DFT results

Al3 Cu1 Ir2 Y3 in P-62m, #189 by HSE (remark: doubtful: it includes the strain energy of another functional's geometry) => formation energy -0.81 eV atom⁻¹
In2 Rh3 S2 in R-3m, #166 by r²SCAN+D3(BJ) => formation energy -0.66 eV atom⁻¹
Hf2 N2 Ti1 in C2/m, #12 by r²SCAN => unit cell dimension a 5.459 Å, b-axis lattice constant 3.150 Å, c-axis length 7.766 Å, mass density 11.07 g/cm3, average nearest-neighbor distance ⟨dNN⟩ 2.198 Å, mean bond length at the Ti site for 6-fold coordination 2.178 Å
Au2 Cl4 Zn1 in I-42m, #121 by HSE (remark: without LO-TO splitting) => highest optical phonon frequency at Γ 274 1/cm